Calculated properties

formula; space group; case; functional; remark; result
CaMgCu; P4/nmm; (100) surface, 12.7 Å film; SG4; -; E_vac − E_F 3.2 eV
Ni4Co8Pd3Pt; P3m1; -; r²SCAN; doubtful: it includes the strain energy of another functional's geometry; formation energy 0.0 eV per atom
ordered W₀.₆Mo₀.₄S₂; Cm; -; rVV10; -; lowest optical phonon frequency at Γ (imaginary shown as negative) 57.06 cm-1
TiRhCo₂; P4/mmm; Ir_{Rh} defect, site fraction 1/8; r²SCAN; -; "unit cell dimension a 3.638 Å; lattice constant c 3.663 Å; mean distance between the dopant and its 12 nearest neighbours 2.579 Å; ΔV_atom/V_atom 0.144 %"
La₈CuSn₂; P-1; -; GGA-PBEsol; -; "unit cell dimension a 5.316 Å; lattice parameter b 6.810 Å; lattice constant c 10.03 Å; calculated density 7.100 g/cc; mean nearest-neighbor separation 3.105 Å; shortest interatomic contact 2.957 Å"
Pt₄SSe₅Te₂; Pm; neutral Vac_{Pt} defect (next to 1 S, 3 Se and 2 Te), pure-element reservoirs, 24-atom supercell; MACE-MPA-0 (machine-learned potential); doubtful: it includes the strain energy of another functional's geometry; energy of formation 2.3 eV
CaPtGa₂; -; thin film exposing the (010) face, approximately 10 Å thick, with Sr on the outermost Ca sites; GGA-PBEsol; -; E_vac − E_F 2.4 eV
Pr2Ag2O5; C2/m; -; r2SCAN+SOC; -; "DOS within ~0.4 eV of E_F 0.513 states/eV per atom; maximum spin magnetic moment on a single atom 1.634 μB; largest orbital moment magnitude on any atom 0.381 μB"